Computed values

[GLLB-SC] KCaI3 [P4/mbm, No. 127]: theoretical E_gap = 6.80 eV
[vdW-DF-cx] h-BN [P6_3/mmc, No. 194], -1% uniaxial strain along [1-100] (remark: doubtful): hole effective mass (harmonic mean over directions) = 0.919 mₑ
[DFT (PBEsol)] TiNiSi [F-43m, No. 216]: electron band mass = 0.90 mₑ
[BLYP] β-FeB [Pnma, No. 62], -0.8% biaxial strain in the (001) plane: theoretical E_gap = 0.00 eV [measured: unstrained FeB (Pnma): band gap = 0 eV (a metal, no gap)]
[DFT (r2SCAN)] TiTaC [P3m1] (remark: doubtful: the cell is unstable against strain in DFT): elastic stiffness constant C11 = 427.5 GPa, elastic stiffness constant C12 = 109.5 GPa, elastic stiffness constant C13 = 89.01 GPa, elastic stiffness constant C33 = 414.0 GPa, elastic stiffness constant C44 = -89.48 GPa
[DFT (PBEsol)] LiZnP [F-43m, No. 216], -0.5% uniaxial strain along [001]: D_calc = 3.792 g/cm^3, average distance from each atom to its closest neighbor = 2.449 angstrom, minimum first-shell distance around Zn = 2.449 angstrom, maximum distance from Zn to its first-shell neighbors = 2.449 angstrom
[r²SCAN+rVV10] Cr2PBr2I [Pmm2, No. 25], +4.5% shear strain between [100] and [001]: density of states within about 0.2 eV of the Fermi energy = 0.263 states/eV per atom, spin polarization near the Fermi level = 100 %, largest local magnetic moment (spin contribution) = 3.419 μ_B
[hybrid DFT (HSE06)] LaAgOS [P4/nmm, No. 129]: theoretical minimum direct energy gap = 2.173 eV
[DFT (r2SCAN)] rock-salt ZrC, +2.4% biaxial strain in the (110) plane: theoretical E_gap = 0.00 eV
[DFT (PBEsol)] AuInS2 [P3m1]: volume = 24.2 Å³ per atom
[LAK] Fe4C [Pm-3m], on the lattice of Fe4N: net magnetic moment μ = 2.12 μ_B/atom
[PBE+U] AgCuVO3 [Pnna, No. 52]: formation energy from the elements = -1.38 eV per atom